Calculated properties

1. L12 Pt3Cr [Pm-3m], Ca-for-Cr substitution, 1 out of 8: GGA-PBEsol ΔE_sub -0.84 eV
2. Lu2C3N6 [R32]: r²SCAN compression modulus 89 GPa